Simulation summary

r2SCAN+rVV10 predicts that a top Pd atom (originally bonded to 4 Cl) carrying 2 PEt3 on α-PdCl2(110) (1.55 nm² cell) has a net Bader charge on the Pd atom of 0.29 e, a Σq_Bader over the ligands of 1.02 e, an outward shift of the Pd atom of 1.68 angstrom, a d_min(Pd–surface) of 2.45 angstrom and a number of bonds still linking the Pd atom to the surface of 2.